DFT results

clean Co(0001), ordered monolayer of the sulfonic acid C18H38O3S (R-SO3H → RSO3* + ½ H2, R = octadecyl), 3.17 molecules/nm², 1 per cell / BEEF-vdW on rev-vdW-DF2 geometries (remark: not checked against measurements) / reaction energy per molecule (from the uncoated surface and the gas, negative if favourable): -2.11 eV / work function of the uncoated surface: 5.14 eV
clean Cu(111), ordered monolayer of the alkyne C10H18 (R-C≡CH → RCC* + ½ H2, R = octyl), 5.21 molecules/nm², 2 per cell / r2SCAN+rVV10 on rev-vdW-DF2 geometries (remark: not checked against measurements) / reaction energy per molecule (from the uncoated surface and the gas, negative if favourable): -1.56 eV / work function of the uncoated surface: 4.95 eV
TiO2 (anatase, (101) surface, no adsorbates), ordered monolayer of the alcohol C12H26O (R-OH → RO* + H*, R = dodecyl, H* on a surface anion), 2.58 molecules/nm², 1 per cell / r2SCAN+rVV10 on rev-vdW-DF2 geometries (remark: not checked against measurements; protons moved, so the layer isn't quite the equation's product) / reaction energy per molecule (from the uncoated surface and the gas, negative if favourable): -2.01 eV
clean Mo(110), ordered monolayer of the phosphonic acid C6H7O3P (R-PO(OH)2 → RPO3* + H2, R = phenyl), 3.58 molecules/nm², 1 per cell / optB88-vdW on rev-vdW-DF2 geometries (remark: not checked against measurements) / reaction energy per molecule (from the uncoated surface and the gas, negative if favourable): -3.87 eV
clean W(110), ordered monolayer of the sulfonic acid C6H6O3S (R-SO3H → RSO3* + ½ H2, R = phenyl), 4.72 molecules/nm², 2 per cell / r2SCAN+rVV10 on rev-vdW-DF2 geometries (remark: not checked against measurements) / reaction energy per molecule (from the uncoated surface and the gas, negative if favourable): -3.10 eV / work function of the uncoated surface: 5.02 eV
clean monoclinic HfO2(-111), ordered monolayer of the thiol C12H26S (R-SH → RS* + H*, R = dodecyl, H* on a surface anion), 4.58 molecules/nm², 2 per cell / rev-vdW-DF2 (remark: not checked against measurements; protons moved, so the layer isn't quite the equation's product) / reaction energy per molecule (from the uncoated surface and the gas, negative if favourable): -2.07 eV / reaction energy per area (from the uncoated surface and the gas, negative if favourable): -9.5 eV/nm²
pristine Cu2O(111), ordered monolayer of the carboxylic acid C13H10O2 (R-COOH → RCOO* + H*, R = biphenyl-4-yl, H* on a surface anion), 4.84 molecules/nm², 3 per cell / rev-vdW-DF2 (remark: not checked against measurements; a non-stoichiometric surface may be more stable; not every molecule is bonded to the surface; protons moved, so the layer isn't quite the equation's product; includes a rearrangement of the surface) / reaction energy per molecule (from the uncoated surface and the gas, negative if favourable): -1.91 eV / reaction energy per area (from the uncoated surface and the gas, negative if favourable): -9.2 eV/nm²
α-cristobalite SiO2(101) with 4.9 Q³ silanols per nm², ordered monolayer of the aminosilane C16H34F3NSi (O-H* + R-SiMe2(NMe2) → O-SiMe2R* + HNMe2, R = 12,12,12-trifluorododecyl), 2.45 molecules/nm², 2 per cell / rev-vdW-DF2 (remark: not checked against measurements) / reaction energy per molecule (from the uncoated surface and the gas, negative if favourable): -1.66 eV / reaction energy per area (from the uncoated surface and the gas, negative if favourable): -4.1 eV/nm²
Al2O3(0001) (α phase, clean surface), ordered monolayer of the carboxylic acid C12H24O2 (R-COOH → RCOO* + H*, R = undecyl, H* on a surface anion), 2.56 molecules/nm², 1 per cell / optB88-vdW on rev-vdW-DF2 geometries (remark: not checked against measurements) / reaction energy per molecule (from the uncoated surface and the gas, negative if favourable): -3.33 eV
clean monoclinic WO3(001), ordered monolayer of the carboxylic acid C19H38O2 (R-COOH → RCOO* + H*, R = octadecyl, H* on a surface anion), 3.69 molecules/nm², 2 per cell / BEEF-vdW on rev-vdW-DF2 geometries (remark: not checked against measurements; protons moved, so the layer isn't quite the equation's product) / reaction energy per molecule (from the uncoated surface and the gas, negative if favourable): -2.10 eV
clean Ir(111), ordered monolayer of the carboxylic acid C19H38O2 (R-COOH → RCOO* + ½ H2, R = octadecyl), 4.49 molecules/nm², 2 per cell / BEEF-vdW on rev-vdW-DF2 geometries (remark: not checked against measurements; a thicker slab probably binds a little more strongly) / reaction energy per molecule (from the uncoated surface and the gas, negative if favourable): -1.64 eV
pristine TiN(100), ordered monolayer of the phosphonic acid C8H19O3P (R-PO(OH)2 → RPO3* + H2, R = octyl), 3.74 molecules/nm², 1 per cell / BEEF-vdW on rev-vdW-DF2 geometries (remark: not checked against measurements) / reaction energy per molecule (from the uncoated surface and the gas, negative if favourable): -2.83 eV / work function of the uncoated surface: 3.15 eV
clean Ru(0001), ordered monolayer of the thiol C10H5F17S (R-SH → RS* + ½ H2, R = 1H,1H,2H,2H-perfluorodecyl), 3.17 molecules/nm², 2 per cell / rev-vdW-DF2 (remark: not checked against measurements) / reaction energy per molecule (from the uncoated surface and the gas, negative if favourable): -2.80 eV / reaction energy per area (from the uncoated surface and the gas, negative if favourable): -8.9 eV/nm² / work function of the uncoated surface: 5.34 eV
bare Au(111), ordered monolayer of the carboxylic acid C5H10O2 (R-COOH → RCOO* + ½ H2, R = butyl), 4.58 molecules per nm², 1 per cell / BEEF-vdW on rev-vdW-DF2 geometries (remark: not checked against measurements; without the herringbone reconstruction) / reaction energy per molecule (from the uncoated surface and the gas, negative if favourable): 0.27 eV / work function of the uncoated surface: 5.34 eV